First-principles data

With MACE-MPA-0 (machine-learned potential), we obtain for NbZrSi2O8 [I-4m2] an average volume per atom of 11.1 Å^3/atom.